Task: estimate the HSE06-D3(BJ)//r2SCAN+rVV10 with a CCSD(T) cluster correction result for the etch step (*Si)2(*SiF)Si• + CH2F2(g) → (*Si)2(*SiF)SiF + CH2F(g) (the dangling bond taking F from CH2F2) on F/Si(100)-(2×1) with F-Si-Si-F dimers (simulation cell of 1.18 nm²) (remark: not checked against measurements).
Answer: binding energy of the reactant to the surface (negative if bound) -0.36 eV, ΣE(isolated products) − ΣE(isolated reactants) -0.51 eV, relative energy of the adsorbed product state (separated reactants = 0) -0.82 eV and desorption energy of the gas-phase product 0.32 eV